Simulation summary

Calculations on TaNb₂B₂ in No. 127 with PBEsol (remark: doubtful: it includes the strain energy of another functional's geometry) yield a formation energy referenced to the P4/mbm phases of Nb₃B₂ and Ta₃B₂ of -3.057 meV/atom.